Simulation summary

ordered Hf0.5Zr0.5O2 (space group Pc), complex formed by an O vacancy and a Sr substitutional on Hf (V_O–Sr_Hf), 0 charge state, polar o-phase, Hf and Zr ordered on alternate (001) planes, O site with O–Hf = 2.04–2.13 Å (×2) and O–Zr = 2.17 Å (×1)
functional: DFT-r2SCAN
remark: such values missed their lab check
initial-state chemical shift of the oxygen 1s binding energy for one atom 3.7 Å from the centre of the defect, referenced to the perfect lattice: 0.05 eV
initial-state chemical shift of the oxygen 1s binding energy for one atom 4.8 Å from the centre of the defect, referenced to the perfect lattice: 0.32 eV

baddeleyite (zirconium(IV) oxide), complex formed by a Sc substitutional on Zr and a Cl substitutional on O (Sc_Zr–Cl_O), 0 charge state, on the oxygen site with 3 zirconium neighbors between 2.05 and 2.16 Å
functional: DFT-r2SCAN
remark: such values missed their lab check
initial-state chemical shift of the oxygen 1s binding energy for one atom 2.2 Å from the centre of the defect, referenced to the perfect lattice: -0.27 eV
initial-state ΔE_B(O 1s) w.r.t. perfect crystal (avg. of 2 atoms at r = 2.3 Å from defect center, lower-valued of 2 site types at this r): -0.27 eV
initial-state O 1s core-level shift (CLS, binding-energy scale) from pristine bulk for one atom in the shell 2.3 Å from the defect center, higher in value of the shell's 2 site classes: -0.14 eV
initial-state chemical shift of the oxygen 1s binding energy for one atom 2.9 Å from the centre of the defect, referenced to the perfect lattice: -0.12 eV
initial-state chemical shift of the oxygen 1s binding energy for one atom 3.2 Å from the centre of the defect, referenced to the perfect lattice: 0.10 eV
initial-state chemical shift of the oxygen 1s binding energy for one atom 3.4 Å from the centre of the defect, referenced to the perfect lattice: 0.07 eV

beta-Ga2O3 (space group C2/m), Be on Ga's site next to Hf on Ga's site, charge 0, on the Ga site with 6 O at 1.94 to 2.08 Å and the Ga site with 4 O at 1.84 to 1.87 Å
functional: DFT-r2SCAN
remark: such values missed their lab check
initial-state chemical shift of the oxygen 1s binding energy for one atom 0.9 Å from the centre of the defect, referenced to the perfect lattice: -0.29 eV
initial-state chemical shift of the oxygen 1s binding energy for one atom 1.9 Å from the centre of the defect, referenced to the perfect lattice: -0.43 eV
initial-state chemical shift of the oxygen 1s binding energy for one atom 2.4 Å from the centre of the defect, referenced to the perfect lattice: 0.29 eV
initial-state chemical shift of the oxygen 1s binding energy for one atom 2.5 Å from the centre of the defect, referenced to the perfect lattice: 0.26 eV
initial-state chemical shift of the oxygen 1s binding energy for one atom 2.8 Å from the centre of the defect, referenced to the perfect lattice: -0.67 eV
initial-state chemical shift of the oxygen 1s binding energy for one atom 2.9 Å from the centre of the defect, referenced to the perfect lattice: -0.66 eV

α-quartz GeO2 (space group P3121), Y on Ge's site next to interstitial H, charge 0
functional: DFT-r2SCAN
remark: such values missed their lab check
initial-state O 1s ΔBE referenced to the defect-free host (1 atom, distance to defect center 3.1 Å, algebraic maximum over 3 nonequivalent sites at that distance): 0.36 eV
initial-state chemical shift of the oxygen 1s binding energy for one atom 3.2 Å from the centre of the defect, referenced to the perfect lattice: -0.06 eV
initial-state chemical shift of the germanium 2p binding energy for one atom 3.2 Å from the centre of the defect, referenced to the perfect lattice: -0.53 eV
initial-state chemical shift of the oxygen 1s binding energy for one atom 3.5 Å from the centre of the defect, referenced to the perfect lattice: 0.05 eV
initial-state chemical shift of the germanium 2p binding energy for one atom 3.6 Å from the centre of the defect, referenced to the perfect lattice: -0.50 eV
initial-state chemical shift of the oxygen 1s binding energy for one atom 3.7 Å from the centre of the defect, referenced to the perfect lattice: 0.22 eV

ZrSiO4 (space group I41/amd), Y on Zr's site next to a vacancy of O, charge +1
functional: DFT-r2SCAN
remark: such values missed their lab check
initial-state chemical shift of the oxygen 1s binding energy for one atom 4.9 Å from the centre of the defect, referenced to the perfect lattice: 0.50 eV
initial-state chemical shift of the oxygen 1s binding energy for one atom 5.2 Å from the centre of the defect, referenced to the perfect lattice: 1.33 eV
initial-state chemical shift of the silicon 2p binding energy for one atom 6.3 Å from the centre of the defect, referenced to the perfect lattice: 0.55 eV

hafnium(IV) silicate (space group I4_1/amd), complex formed by H at an interstitial site and an O vacancy (H_i–V_O), charge state -3
functional: DFT-r2SCAN
remark: such values missed their lab check
initial-state O 1s core-level shift (CLS, binding-energy scale) from pristine bulk for one atom in the shell 2.9 Å from the defect center, higher in value of the shell's 2 site classes: -0.79 eV
initial-state chemical shift of the oxygen 1s binding energy for one atom 3.1 Å from the centre of the defect, referenced to the perfect lattice: -1.43 eV
initial-state O 1s ΔBE referenced to the defect-free host (1 atom, distance to defect center 3.3 Å, algebraic minimum over 2 nonequivalent sites at that distance): -1.07 eV
initial-state O 1s core-level shift (CLS, binding-energy scale) from pristine bulk for one atom in the shell 3.3 Å from the defect center, higher in value of the shell's 2 site classes: -0.92 eV
initial-state chemical shift of the oxygen 1s binding energy for one atom 3.4 Å from the centre of the defect, referenced to the perfect lattice: -1.08 eV
initial-state O 1s core-level binding-energy shift relative to the perfect crystal, averaged over 2 atoms 4.3 Å from the defect center: -1.65 eV

hexagonal lanthanum sesquioxide (space group P-3m1), complex formed by a Ge substitutional on La and a Ge substitutional on La (Ge_La–Ge_La), -2 charge state, on the oxygen site with 4 lanthanum neighbors between 2.37 and 2.45 Å
functional: DFT-r2SCAN
remark: such values missed their lab check
initial-state chemical shift of the oxygen 1s binding energy for one atom 5.2 Å from the centre of the defect, referenced to the perfect lattice: -0.27 eV
initial-state chemical shift of the oxygen 1s binding energy for one atom 6.2 Å from the centre of the defect, referenced to the perfect lattice: -0.41 eV

monoclinic hafnium(IV) oxide, Os substitutional on Hf (Os_Hf), charge state -2
functional: DFT-r2SCAN
remark: such values missed their lab check
initial-state chemical shift of the oxygen 1s binding energy for one atom 2.9 Å from the centre of the defect, referenced to the perfect lattice: -1.05 eV
initial-state chemical shift of the oxygen 1s binding energy for one atom 3.4 Å from the centre of the defect, referenced to the perfect lattice: -0.33 eV
initial-state chemical shift of the oxygen 1s binding energy for one atom 3.6 Å from the centre of the defect, referenced to the perfect lattice: -0.36 eV
initial-state chemical shift of the oxygen 1s binding energy for one atom 4.3 Å from the centre of the defect, referenced to the perfect lattice: -0.52 eV

bixbyite diindium trioxide, complex formed by a Zn substitutional on In and a Mo substitutional on In (Zn_In–Mo_In), +2 charge state, on the indium site with 6 oxygen neighbors between 2.13 and 2.23 Å
functional: DFT-r2SCAN
remark: such values missed their lab check
initial-state chemical shift of the oxygen 1s binding energy for one atom 1.4 Å from the centre of the defect, referenced to the perfect lattice: 1.93 eV
initial-state chemical shift of the oxygen 1s binding energy for one atom 1.6 Å from the centre of the defect, referenced to the perfect lattice: 1.03 eV
initial-state chemical shift of the oxygen 1s binding energy for one atom 2.5 Å from the centre of the defect, referenced to the perfect lattice: 1.73 eV
initial-state chemical shift of the oxygen 1s binding energy for one atom 2.6 Å from the centre of the defect, referenced to the perfect lattice: 0.58 eV
initial-state chemical shift of the oxygen 1s binding energy for one atom 2.7 Å from the centre of the defect, referenced to the perfect lattice: 0.60 eV
initial-state chemical shift of the oxygen 1s binding energy for one atom 2.9 Å from the centre of the defect, referenced to the perfect lattice: 0.61 eV